DFT results

* BiSbSi<sub>2</sub>O<sub>7</sub> (space group C2): GW (G₀W₀@r2SCAN) strong optical absorption onset E<sub>onset</sub> at 10 μm⁻¹ 5.286 eV, R(589 nm) 10.34 %, index of refraction at 589 nm 1.948, extinction coefficient at 589 nm 0.000, index of refraction at 193 nm 2.562, extinction coefficient at 193 nm 0.725
* Ba<sub>5</sub>BiPO<sub>2</sub> (space group Cm): HSEsol strong optical absorption onset E<sub>onset</sub> at 10 μm⁻¹ 2.244 eV, R(589 nm) 30.34 %, index of refraction at 589 nm 3.429, extinction coefficient at 589 nm 0.268, index of refraction at 193 nm 1.347, extinction coefficient at 193 nm 1.294
* CH4 (space group I-43m): HSE06+D3 strong optical absorption onset E<sub>onset</sub> at 10 μm⁻¹ 9.876 eV, R(589 nm) 2.422 %, index of refraction at 589 nm 1.369, extinction coefficient at 589 nm 0.000, index of refraction at 193 nm 1.444, extinction coefficient at 193 nm 0.000
* potassium lanthanum yttrium oxide K<sub>2</sub>LaYO<sub>4</sub> (space group P2/m): HSE06 strong optical absorption onset E<sub>onset</sub> at 10 μm⁻¹ 5.833 eV, R(589 nm) 8.315 %, index of refraction at 589 nm 1.810, extinction coefficient at 589 nm 0.000, index of refraction at 193 nm 2.251, extinction coefficient at 193 nm 0.356
* SiSe<sub>2</sub> (space group Ibam), under an applied pressure of 4 GPa: LAK strong optical absorption onset E<sub>onset</sub> at 10 μm⁻¹ 3.515 eV, R(589 nm) 20.36 %, index of refraction at 589 nm 2.645, extinction coefficient at 589 nm 0.000, index of refraction at 193 nm 3.057, extinction coefficient at 193 nm 1.740
* Pb<sub>3</sub>SnSe<sub>3</sub>Te (space group Amm2): CAM-B3LYP (remark: doubtful: the step to a band edge, which was taken from another method's bands, may not hold here) strong optical absorption onset E<sub>onset</sub> at 10 μm⁻¹ 3.298 eV, R(589 nm) 33.38 %, index of refraction at 589 nm 3.736, extinction coefficient at 589 nm 0.000, index of refraction at 193 nm 1.268, extinction coefficient at 193 nm 3.465
* scandium sulfide Sc<sub>2</sub>S<sub>3</sub> (space group R-3m): revM11 strong optical absorption onset E<sub>onset</sub> at 10 μm⁻¹ 8.669 eV, R(589 nm) 10.97 %, index of refraction at 589 nm 1.991, extinction coefficient at 589 nm 0.000, index of refraction at 193 nm 2.275, extinction coefficient at 193 nm 0.000
* MgAg<sub>2</sub>GeSe<sub>4</sub> (space group P1): PBEsol strong optical absorption onset E<sub>onset</sub> at 10 μm⁻¹ 1.276 eV, R(589 nm) 24.80 %, index of refraction at 589 nm 2.816, extinction coefficient at 589 nm 0.645, index of refraction at 193 nm 1.917, extinction coefficient at 193 nm 1.947
* Sr2Y2O5 (space group P4/mmm): r2SCAN strong optical absorption onset E<sub>onset</sub> at 10 μm⁻¹ 4.658 eV, R(589 nm) 11.17 %, index of refraction at 589 nm 2.004, extinction coefficient at 589 nm 0.000, index of refraction at 193 nm 2.130, extinction coefficient at 193 nm 1.149
* In<sub>4</sub>PAs<sub>2</sub>Sb (space group I-4): r2SCAN strong optical absorption onset E<sub>onset</sub> at 10 μm⁻¹ 1.732 eV, R(589 nm) 39.32 %, index of refraction at 589 nm 3.942, extinction coefficient at 589 nm 1.250, index of refraction at 193 nm 1.071, extinction coefficient at 193 nm 2.352
* GeSiO<sub>3</sub> (space group Pm-3m): PBEsol strong optical absorption onset E<sub>onset</sub> at 10 μm⁻¹ 3.424 eV, R(589 nm) 23.63 %, index of refraction at 589 nm 2.892, extinction coefficient at 589 nm 0.000, index of refraction at 193 nm 1.887, extinction coefficient at 193 nm 1.663
* SnSi5N8 (space group Pm): DD-RSH-CAM strong optical absorption onset E<sub>onset</sub> at 10 μm⁻¹ 6.495 eV, R(589 nm) 10.27 %, index of refraction at 589 nm 1.943, extinction coefficient at 589 nm 0.000, index of refraction at 193 nm 2.340, extinction coefficient at 193 nm 0.137
* MgPb3S2SeTe (space group I4mm), -0.8% uniaxial strain along [110]: MS1 strong optical absorption onset E<sub>onset</sub> at 10 μm⁻¹ 1.603 eV, R(589 nm) 45.91 %, index of refraction at 589 nm 4.620, extinction coefficient at 589 nm 1.607, index of refraction at 193 nm 1.244, extinction coefficient at 193 nm 1.864
* Te<sub>2</sub>O<sub>2</sub>SeS (space group Pm), (001) in-plane biaxial strain of -2%: r2SCAN+D3(BJ) strong optical absorption onset E<sub>onset</sub> at 10 μm⁻¹ 2.525 eV, R(589 nm) 33.34 %, index of refraction at 589 nm 3.732, extinction coefficient at 589 nm 0.048, index of refraction at 193 nm 1.232, extinction coefficient at 193 nm 1.838
* cadmium niobium oxide CdNb<sub>2</sub>O<sub>6</sub> (space group C2/m), biaxially strained by -3.6% in the (001) plane, cell otherwise fixed: HSE06 strong optical absorption onset E<sub>onset</sub> at 10 μm⁻¹ 5.479 eV, R(589 nm) 13.19 %, index of refraction at 589 nm 2.140, extinction coefficient at 589 nm 0.000, index of refraction at 193 nm 3.002, extinction coefficient at 193 nm 1.010
* CaB<sub>2</sub>O<sub>4</sub> (space group Cccm): r2SCAN strong optical absorption onset E<sub>onset</sub> at 10 μm⁻¹ 8.511 eV, R(589 nm) 6.637 %, index of refraction at 589 nm 1.694, extinction coefficient at 589 nm 0.000, index of refraction at 193 nm 1.897, extinction coefficient at 193 nm 0.065
* magnesium titanium oxide Mg<sub>6</sub>TiO<sub>8</sub> (space group Fm-3m): r2SCAN strong optical absorption onset E<sub>onset</sub> at 10 μm⁻¹ 4.246 eV, R(589 nm) 9.495 %, index of refraction at 589 nm 1.891, extinction coefficient at 589 nm 0.000, index of refraction at 193 nm 1.869, extinction coefficient at 193 nm 0.401
* Cu<sub>2</sub>SiSe<sub>3</sub> (space group Cc): LC-ωPBE strong optical absorption onset E<sub>onset</sub> at 10 μm⁻¹ 6.197 eV, R(589 nm) 15.35 %, index of refraction at 589 nm 2.289, extinction coefficient at 589 nm 0.000, index of refraction at 193 nm 3.186, extinction coefficient at 193 nm 0.322
* NiWO4 (space group P2/c), +2% biaxial strain in the (010) plane, other dimensions held: r2SCAN strong optical absorption onset E<sub>onset</sub> at 10 μm⁻¹ 3.122 eV, R(589 nm) 22.48 %, index of refraction at 589 nm 2.803, extinction coefficient at 589 nm 0.050, index of refraction at 193 nm 1.633, extinction coefficient at 193 nm 1.155
* sodium silver arsenide Na<sub>3</sub>Ag<sub>3</sub>As<sub>2</sub> (space group R-3m): GW (G₀W₀@r2SCAN) strong optical absorption onset E<sub>onset</sub> at 10 μm⁻¹ 1.528 eV, R(589 nm) 41.08 %, index of refraction at 589 nm 3.678, extinction coefficient at 589 nm 1.757, index of refraction at 193 nm 1.080, extinction coefficient at 193 nm 1.612
* lanthanum fluoride LaF<sub>3</sub> (space group P6<sub>3</sub>/mmc), uniaxially strained by +2% along [0001]: PBEsol strong optical absorption onset E<sub>onset</sub> at 10 μm⁻¹ 6.530 eV, R(589 nm) 7.491 %, index of refraction at 589 nm 1.754, extinction coefficient at 589 nm 0.000, index of refraction at 193 nm 2.261, extinction coefficient at 193 nm 0.042; vs experimental value: unstrained LaF3 (P-3c1): refractive index = 1.601 (single crystal, at 632.8 nm, 300 K)
* zinc chromium oxide Zn<sub>3</sub>CrO<sub>6</sub> (space group R3): r2SCAN strong optical absorption onset E<sub>onset</sub> at 10 μm⁻¹ 1.254 eV, R(589 nm) 31.11 %, index of refraction at 589 nm 2.915, index of refraction at 193 nm 1.489, extinction coefficient at 193 nm 0.941
* potassium sodium yttrium chloride K<sub>2</sub>NaYCl<sub>6</sub> (space group R-3): PBEsol strong optical absorption onset E<sub>onset</sub> at 10 μm⁻¹ 5.405 eV, R(589 nm) 7.796 %, index of refraction at 589 nm 1.775, extinction coefficient at 589 nm 0.000, index of refraction at 193 nm 1.516, extinction coefficient at 193 nm 0.452
* GeO (space group P4/nmm): TASK strong optical absorption onset E<sub>onset</sub> at 10 μm⁻¹ 3.443 eV, R(589 nm) 19.32 %, index of refraction at 589 nm 2.568, extinction coefficient at 589 nm 0.000, index of refraction at 193 nm 2.462, extinction coefficient at 193 nm 1.235; vs experimental value: GeO (amorphous): refractive index = 1.78